Task: estimate the MS2 result for PbZn2O3 (Immm) (remark: doubtful: it includes the strain energy of another functional's geometry).
Answer: ΔEf -1.23 eV per atom

Q: What does MACE-MPA-0 (machine-learned potential) give for Ta6PdPt (Pm-3)?
A: The ΔEf is -0.31 eV per atom.

Task: estimate the PET-MAD-S 1.6 (machine-learned potential) result for Rb2Sn3Te5 (C2/m).
Answer: ΔEf -0.61 eV per atom

Task: estimate the DFT-HSE06 result for ordered Si0.75Ge0.25C (Cm) (Cm-ordered, unlike-pair fraction 38%).
Answer: ΔEf -0.13 eV per atom